First-principles data

Crystal, Space group, Case, Theory, Remark, Calculated E_gap [eV]
MnFeNi, P3m1, "(11-20) surface, 3.7 Å film", DFT (PBEsol), doubtful, 0.00